Computed values

With PET-OMAD-S+D3(BJ) (machine-learned potential), we obtain for GaAlN$_{2}$ (Cm, monoclinic) (Cm order with 44% unlike pairs) an energy difference ΔE with respect to the Cm arrangement having 56% dissimilar-atom pairs of 1.658 meV/atom. Calculations on GaAlSb$_{2}$ (Cm, monoclinic) with DFT-PBE yield an energy difference ΔE with respect to the Cm arrangement having 56% dissimilar-atom pairs of -0.421 meV/atom.